{"formula": "Mg30NiCoO32", "sg": "P4/mmm", "xc": "r²SCAN+U", "m_e* (DOS) [m_e]": 14, "effective density of states in the conduction band at 300 K [cm⁻³]": 1.3e+21, "energy distance to the next-lowest conduction band with the same spin orientation [eV]": 1.22, "ΔE from CBM to opposite-spin CBM [eV]": 0.44, "hole density-of-states effective mass [m_e]": 14, "VB effective density of states at 300 K [cm⁻³]": 1.4e+21}
{"formula": "monoclinic C₄H₁₆As₂N₂O₈", "sg": "#14", "xc": "r²SCAN+rVV10", "m_e* (DOS) [m_e]": 0.75, "effective density of states in the conduction band at 300 K [cm⁻³]": 1.6e+19, "ΔE to next CB [eV]": 0.61, "hole effective mass [m_e]": 20, "hole density-of-states effective mass [m_e]": 16, "VB effective density of states at 300 K [cm⁻³]": 1.5e+21}
{"formula": "monoclinic Cu₂MnS₂SnTe₂", "sg": "#5", "xc": "DFT (r2SCAN)", "m_e* (DOS) [m_e]": 0.17, "effective density of states in the conduction band at 300 K [cm⁻³]": 1.8e+18, "energy distance to the next-lowest conduction band with the same spin orientation [eV]": 0.92, "hole effective mass [m_e]": 0.80, "hole density-of-states effective mass [m_e]": 1.2, "VB effective density of states at 300 K [cm⁻³]": 3.2e+19}
{"formula": "rhombohedral CrNi₂O₂₄P₆Ti₃", "sg": "#146", "xc": "r²SCAN+U", "m_e* (DOS) [m_e]": 7.6, "effective density of states in the conduction band at 300 K [cm⁻³]": 5.2e+20, "energy distance to the next-lowest conduction band with the same spin orientation [eV]": 0.14, "ΔE from CBM to opposite-spin CBM [eV]": 0.19, "hole density-of-states effective mass [m_e]": 12, "VB effective density of states at 300 K [cm⁻³]": 1.1e+21}
{"formula": "orthorhombic lithium triniobate (LiNb₃O₈)", "sg": "#63", "xc": "DFT (r2SCAN)", "m_e* (DOS) [m_e]": 2.0, "effective density of states in the conduction band at 300 K [cm⁻³]": 7.1e+19, "ΔE to next CB [eV]": 0.04, "hole effective mass [m_e]": 5.8, "hole density-of-states effective mass [m_e]": 9.7, "VB effective density of states at 300 K [cm⁻³]": 7.6e+20}
{"formula": "orthorhombic BeMgO₂", "sg": "#33", "xc": "DFT (r2SCAN)", "m_e* (DOS) [m_e]": 0.44, "effective density of states in the conduction band at 300 K [cm⁻³]": 7.2e+18, "ΔE to next CB [eV]": 3.07, "hole effective mass [m_e]": 1.5, "hole density-of-states effective mass [m_e]": 2.3, "VB effective density of states at 300 K [cm⁻³]": 8.7e+19}
{"formula": "monoclinic C₁₂H₂₄N₂O₂", "sg": "#14", "xc": "r²SCAN+rVV10", "m_e* (DOS) [m_e]": 2.2, "effective density of states in the conduction band at 300 K [cm⁻³]": 8.3e+19, "ΔE to next CB [eV]": 0.46, "hole effective mass [m_e]": 13, "hole density-of-states effective mass [m_e]": 16, "VB effective density of states at 300 K [cm⁻³]": 1.5e+21}
{"formula": "monoclinic Ac₂Cs₃O₆Y", "sg": "#12", "xc": "DFT (r2SCAN)", "m_e* (DOS) [m_e]": 1.0, "effective density of states in the conduction band at 300 K [cm⁻³]": 2.7e+19, "ΔE to next CB [eV]": 0.99, "hole effective mass [m_e]": 2.9, "hole density-of-states effective mass [m_e]": 9.6, "VB effective density of states at 300 K [cm⁻³]": 7.5e+20}
{"formula": "orthorhombic Cu₃LiS₂", "sg": "#72", "xc": "DFT (r2SCAN)", "m_e* (DOS) [m_e]": 0.28, "effective density of states in the conduction band at 300 K [cm⁻³]": 3.8e+18, "ΔE to next CB [eV]": 1.07, "hole effective mass [m_e]": 1.2, "hole density-of-states effective mass [m_e]": 1.6, "VB effective density of states at 300 K [cm⁻³]": 5e+19}
{"formula": "Na2Be2F7", "sg": "C2/m", "xc": "DFT (r2SCAN)", "m_e* (DOS) [m_e]": 11, "effective density of states in the conduction band at 300 K [cm⁻³]": 8.9e+20, "hole effective mass [m_e]": 8.1, "hole density-of-states effective mass [m_e]": 5.9, "VB effective density of states at 300 K [cm⁻³]": 3.6e+20, "separation of the two highest valence bands in the VBM spin channel [eV]": 0.09}
{"formula": "tetragonal Ba₂CuIrO₆", "sg": "#87", "xc": "DFT (r2SCAN)", "m_e* (DOS) [m_e]": 3.7, "effective density of states in the conduction band at 300 K [cm⁻³]": 1.8e+20, "energy distance to the next-lowest conduction band with the same spin orientation [eV]": 0.12, "hole effective mass [m_e]": 4.6, "hole density-of-states effective mass [m_e]": 7.1, "VB effective density of states at 300 K [cm⁻³]": 4.7e+20}
{"formula": "orthorhombic Na₂NiS₂", "sg": "#36", "xc": "DFT (r2SCAN)", "m_e* (DOS) [m_e]": 3.4, "effective density of states in the conduction band at 300 K [cm⁻³]": 1.5e+20, "ΔE to next CB [eV]": 0.11, "hole effective mass [m_e]": 3.2, "hole density-of-states effective mass [m_e]": 4.6, "VB effective density of states at 300 K [cm⁻³]": 2.5e+20}
{"formula": "trigonal BrCl₂Na₃", "sg": "#164", "xc": "DFT (r2SCAN)", "m_e* (DOS) [m_e]": 0.38, "effective density of states in the conduction band at 300 K [cm⁻³]": 6e+18, "ΔE to next CB [eV]": 1.65, "hole effective mass [m_e]": 2.5, "hole density-of-states effective mass [m_e]": 5.7, "VB effective density of states at 300 K [cm⁻³]": 3.4e+20}
{"formula": "orthorhombic KSe₃Tl", "sg": "#36", "xc": "r²SCAN+rVV10", "m_e* (DOS) [m_e]": 0.53, "effective density of states in the conduction band at 300 K [cm⁻³]": 9.6e+18, "ΔE to next CB [eV]": 0.94, "hole effective mass [m_e]": 0.80, "hole density-of-states effective mass [m_e]": 2.7, "VB effective density of states at 300 K [cm⁻³]": 1.1e+20}
{"formula": "CaLa2ZrO6", "sg": "R3", "xc": "DFT (r2SCAN)", "m_e* (DOS) [m_e]": 16, "effective density of states in the conduction band at 300 K [cm⁻³]": 1.6e+21, "ΔE to next CB [eV]": 0.12, "hole effective mass [m_e]": 3.5, "hole density-of-states effective mass [m_e]": 12, "VB effective density of states at 300 K [cm⁻³]": 1.1e+21}
{"formula": "PbLa2Br2", "sg": "P-3m1", "xc": "r²SCAN+rVV10", "m_e* (DOS) [m_e]": 1.1, "effective density of states in the conduction band at 300 K [cm⁻³]": 2.8e+19, "ΔE to next CB [eV]": 1.26, "hole effective mass [m_e]": 1.3, "hole density-of-states effective mass [m_e]": 2.8, "VB effective density of states at 300 K [cm⁻³]": 1.2e+20}
{"formula": "trigonal Bi₂Pb₂S₅", "sg": "#164", "xc": "r²SCAN+rVV10", "m_e* (DOS) [m_e]": 0.57, "effective density of states in the conduction band at 300 K [cm⁻³]": 1.1e+19, "ΔE to next CB [eV]": 0.47, "hole effective mass [m_e]": 0.74, "hole density-of-states effective mass [m_e]": 1.3, "VB effective density of states at 300 K [cm⁻³]": 3.6e+19}
{"formula": "hexagonal C₆ClLa₂N₆O₆Rb", "sg": "#176", "xc": "DFT (r2SCAN)", "m_e* (DOS) [m_e]": 26, "effective density of states in the conduction band at 300 K [cm⁻³]": 3.3e+21, "ΔE to next CB [eV]": 0.00, "hole effective mass [m_e]": 5.9, "hole density-of-states effective mass [m_e]": 7.1, "VB effective density of states at 300 K [cm⁻³]": 4.8e+20}
{"formula": "monoclinic AlAsS₃", "sg": "#12", "xc": "r²SCAN+rVV10", "m_e* (DOS) [m_e]": 0.83, "effective density of states in the conduction band at 300 K [cm⁻³]": 1.9e+19, "ΔE to next CB [eV]": 0.38, "hole effective mass [m_e]": 0.98, "hole density-of-states effective mass [m_e]": 5.9, "VB effective density of states at 300 K [cm⁻³]": 3.6e+20}
{"formula": "monoclinic AcSe₄Tl₅", "sg": "#12", "xc": "r²SCAN+rVV10", "m_e* (DOS) [m_e]": 1.0, "effective density of states in the conduction band at 300 K [cm⁻³]": 2.6e+19, "ΔE to next CB [eV]": 0.93, "hole effective mass [m_e]": 0.41, "hole density-of-states effective mass [m_e]": 0.68, "VB effective density of states at 300 K [cm⁻³]": 1.4e+19}
{"formula": "monoclinic Bi₂Se₆SmTl₃", "sg": "#12", "xc": "r²SCAN+rVV10", "m_e* (DOS) [m_e]": 0.26, "effective density of states in the conduction band at 300 K [cm⁻³]": 3.3e+18, "ΔE to next CB [eV]": 0.77, "hole effective mass [m_e]": 0.84, "hole density-of-states effective mass [m_e]": 1.0, "VB effective density of states at 300 K [cm⁻³]": 2.6e+19}
{"formula": "monoclinic C₅H₇Cl₃O", "sg": "#14", "xc": "r²SCAN+rVV10", "m_e* (DOS) [m_e]": 5.5, "effective density of states in the conduction band at 300 K [cm⁻³]": 3.2e+20, "ΔE to next CB [eV]": 0.00, "hole density-of-states effective mass [m_e]": 25, "VB effective density of states at 300 K [cm⁻³]": 3.2e+21, "energy separation between the two highest valence bands [eV]": 0.00}
{"formula": "orthorhombic Br₃LiNa₂", "sg": "#71", "xc": "r²SCAN+rVV10", "m_e* (DOS) [m_e]": 0.34, "effective density of states in the conduction band at 300 K [cm⁻³]": 4.9e+18, "ΔE to next CB [eV]": 2.28, "hole effective mass [m_e]": 2.1, "hole density-of-states effective mass [m_e]": 4.3, "VB effective density of states at 300 K [cm⁻³]": 2.3e+20}
{"formula": "monoclinic Cl₈Cs₂Zr", "sg": "#12", "xc": "r²SCAN+rVV10", "m_e* (DOS) [m_e]": 9.3, "effective density of states in the conduction band at 300 K [cm⁻³]": 7.1e+20, "ΔE to next CB [eV]": 0.84, "hole effective mass [m_e]": 3.4, "hole density-of-states effective mass [m_e]": 4.5, "VB effective density of states at 300 K [cm⁻³]": 2.4e+20}